Computed values

Task: estimate the r2SCAN-L result for CuAgHgGeS$_3$Te (P1, No. 1).
Answer: alloy formation enthalpy from the Cm parent compounds Ag$_2$HgGeS$_3$Te and Cu$_2$HgGeS$_3$Te -1.203 meV/atom